First-principles data

- SmAuSn (space group P63mc): PBEsol E_form -0.79 eV/atom